Computed values

With LAK on r²SCAN geometries, we obtain for an O atom (bonded to 1 In, 1 Ga and 1 Zn; 2.74 Å from the defect) at interstitial H (charge +1; as a hydroxyl; nearest metals Zn at 2.4 Å, In at 2.5 Å, In at 2.7 Å, In at 2.7 Å and Zn at 3.6 Å) in amorphous InGaZnO4 of low density (5.24 g/cm³) (remark: such values missed their lab check; a learned potential made the glass) a quadrupole coupling C_Q of ¹⁷O of 4.91 MHz.